DFT results

r2SCAN+rVV10 gives a shorted capacitor of tetragonal (P4mm) PbTiO3 (001) between RuO2-ended SrRuO3(001) electrodes (17 cation planes thick, ending in PbO, cubic perovskite SrRuO3 strained to fit the film, abrupt single-domain model, at the interface that the polarization points toward) (remark: not checked against measurements) an areal density of contacts from the film's O to the electrode's Ru of 6.6 per nm², a shortest length of contacts from the film's O to the electrode's Ru of 2.11 Å, a mean length of contacts from the film's O to the electrode's Ru of 2.11 Å, an areal density of contacts from the film's Pb to the electrode's Ru of 26.6 per nm², a shortest length of contacts from the film's Pb to the electrode's Ru of 3.27 Å and a mean length of contacts from the film's Pb to the electrode's Ru of 3.27 Å.
r2SCAN+rVV10 predicts that a ferroelectric Pca2_1 Hf0.5Zr0.5O2(111) film sandwiched between Ru(0001) electrodes under short-circuit conditions (6 cation planes thick, ordered alloy, at +1% biaxial strain, hcp Ru strained to fit the film, abrupt single-domain model, polarization counted from cubic fluorite, at the interface that the polarization points away from) (remark: not checked against measurements) has an areal density of contacts from the film's O to the electrode's Ru of 10.8 per nm², a shortest length of contacts from the film's O to the electrode's Ru of 1.98 Å, a mean length of contacts from the film's O to the electrode's Ru of 2.17 Å, an areal density of contacts from the film's Zr to the electrode's Ru of 17.3 per nm², a shortest length of contacts from the film's Zr to the electrode's Ru of 2.94 Å and a mean length of contacts from the film's Zr to the electrode's Ru of 3.43 Å.
r2SCAN+rVV10 gives a P4mm BaTiO3(001) slab between two RuO2-terminated SrRuO3(001) electrodes held at the same potential (17 cation planes thick, ending in BaO, cubic perovskite SrRuO3 strained to fit the film, abrupt single-domain model, with Pb in place of all the outermost cations at its top interface, polarized toward the top interface, at the interface that the polarization points toward) (remark: not checked against measurements) an areal density of contacts from the film's O to the electrode's Ru of 6.4 per nm², a shortest length of contacts from the film's O to the electrode's Ru of 2.00 Å, a mean length of contacts from the film's O to the electrode's Ru of 2.00 Å, an areal density of contacts from the film's Pb to the electrode's Ru of 25.4 per nm², a shortest length of contacts from the film's Pb to the electrode's Ru of 3.40 Å and a mean length of contacts from the film's Pb to the electrode's Ru of 3.40 Å.